DFT results

Q: What does GGA-PBEsol give for Zn<sub>2</sub>CdRb<sub>2</sub>S<sub>4</sub> (C2/m)?
A: The calculated bandgap is 1.90 eV.

Task: estimate the GGA-PBEsol result for the (110) copper molybdate surface (Cmcm) (9.6 Å slab).
Answer: calculated bandgap 0.00 eV

Task: estimate the SG4 result for SnPbTe<sub>2</sub> (C2/m).
Answer: calculated bandgap 0.15 eV

Task: estimate the HSE result for the (110) InV<sub>2</sub> surface (I4/mmm) (6.7 Å slab).
Answer: calculated bandgap 0.00 eV

Q: What does r²SCAN give for the (001) AlGa<sub>2</sub>InO<sub>6</sub> surface (C2/c) (10.4 Å slab)?
A: The calculated bandgap is 2.12 eV.

Q: What does HSE give for the (100) TaTiAlO<sub>6</sub> surface (P4<sub>2</sub>nm) (9.2 Å slab)?
A: The calculated bandgap is 4.19 eV.

Q: What does HISS give for the (0001) bismuth trifluoride surface (P-3c1) (7.2 Å slab)?
A: The calculated bandgap is 6.84 eV.

Q: What does HSE give for a (100) film of ZrRh2 (about 11 Å thick, with Ru for the outermost Rh)?
A: The calculated bandgap is 0.00 eV.

Q: What does r2SCAN+D3(BJ) give for the (010) Al<sub>3</sub>InAs<sub>3</sub>Sb surface (Cm) (10.4 Å slab)?
A: The calculated bandgap is 1.12 eV.

Task: estimate the r²SCAN result for the (100) Ag<sub>2</sub>Au<sub>2</sub>La surface (I4/mmm) (10.0 Å slab).
Answer: calculated bandgap 0.00 eV

Task: estimate the GGA-PBEsol result for the (110) B<sub>2</sub>NP surface (Pmc2<sub>1</sub>) (10.0 Å slab).
Answer: calculated bandgap 0.88 eV

Q: What does HSE give for RhSbO<sub>4</sub> (P2<sub>1</sub>/c)?
A: The calculated bandgap is 2.47 eV.

Q: What does N12-SX give for MgH<sub>2</sub>OCl<sub>2</sub> (Pnma)?
A: The calculated bandgap is 7.06 eV.

Task: estimate the HSE result for a freestanding sheet of MoWSSe<sub>3</sub> (P2<sub>1</sub>/m) (layer count 1).
Answer: calculated bandgap 2.04 eV

Q: What does HISS+SOC give for SnRhZrLi (F-43m)?
A: The calculated bandgap is 1.78 eV.

Task: estimate the HSE result for the (10-10) Sn<sub>2</sub>Pb<sub>2</sub>SeTe<sub>3</sub> surface (R-3m) (5.1 Å slab).
Answer: calculated bandgap 0.73 eV

Task: estimate the DD-RSH-CAM result for K3ScH6 (C2/m).
Answer: calculated bandgap 6.15 eV

Task: estimate the HSE result for the (010) Pd<sub>5</sub>Pt<sub>2</sub>Fe<sub>2</sub> surface (C2/m) (3.8 Å slab).
Answer: calculated bandgap 0.00 eV

Task: estimate the DFT-LDA result for the (010) Zn<sub>2</sub>BaSb<sub>2</sub> surface (Pnma) (4.5 Å slab).
Answer: calculated bandgap 1.06 eV

Task: estimate the MS2 result for Sr<sub>2</sub>KCsSTe<sub>2</sub> (Cm).
Answer: calculated bandgap 2.42 eV

Task: estimate the r²SCAN result for the (110) Al<sub>4</sub>Ni<sub>2</sub>PtCo surface (P4mm) (6.1 Å slab).
Answer: calculated bandgap 0.00 eV

Task: estimate the HSE03 result for the (010) Al<sub>3</sub>Ag<sub>3</sub>Co<sub>2</sub> surface (Cm) (4.3 Å slab).
Answer: calculated bandgap 0.00 eV

Task: estimate the HSE result for a slab cut parallel to the (10-10) plane of ZnHf<sub>2</sub>C (film thickness ~8 Å, plane indexed on the ordered lattice, Sn replacing the outermost Zn atoms).
Answer: calculated bandgap 0.00 eV

Q: What does HSE give for Cs4Cu3AgO4 (Fmm2)?
A: The calculated bandgap is 2.51 eV.